Computed values

Within LAK on r2SCAN geometries, a Ga atom (bonded to 5 O at 1.83 to 2.09 Å) in InGaZnO₄ quenched into the amorphous state at 270 K ps⁻¹ (defect-free, quenched sample 3) (remark: such values missed their lab check; a learned potential made the glass) is found to have a ⁷¹Ga quadrupole coupling C_Q (eQV_zz/h) of -17.9 MHz.